tetragonal AlPt8 in I4/mmm, No. 139, uniaxial ε_[001] = -3%, ε⊥ = 0 by GGA-PBEsol => computed band gap 0.00 eV